We ran TASK on V_O + Se near the interface of a-SiO<sub>2</sub> on a-InGaZnO<sub>4</sub> (0.8 Å from interface 1 on the amorphous InGaZnO<sub>4</sub> side) (remark: one site in one model; the glass itself may hold the carrier; includes a wider rearrangement of the stack; the same calculation in HSE06 missed its lab check) and found that its Fermi level above the amorphous InGaZnO<sub>4</sub> VBM at which charge states +4 and +3 have equal formation energy is 0.61 eV and its Fermi level above the amorphous InGaZnO<sub>4</sub> VBM at which charge states +3 and +2 have equal formation energy is 0.74 eV. When N on O's site with added F near the interface of amorphous Al2O3 on amorphous InGaZnO4 (0.2 Å into the amorphous InGaZnO4 from interface 1) is calculated with DFT-HSE06 (remark: one site in one model; a metastable level; the glass itself may hold the carrier; its depth differs with its charge; this method missed its lab check), the Fermi level above the amorphous InGaZnO<sub>4</sub> VBM at which charge states +1 and 0 have equal formation energy is 2.05 eV and the Fermi level above the amorphous InGaZnO<sub>4</sub> VBM at which charge states 0 and -1 have equal formation energy is 2.26 eV. We ran HISS on Ga on Hf's site near the interface of amorphous HfO2 on amorphous InGaZnO4 (2.0 Å into the amorphous HfO2 from interface 2, at a site bonded to 6 O) (remark: one site in one model; a metastable level in HSE06; the same calculation in HSE06 missed its lab check) and found that its Fermi level above the amorphous InGaZnO<sub>4</sub> VBM at which charge states 0 and -1 have equal formation energy is 1.37 eV.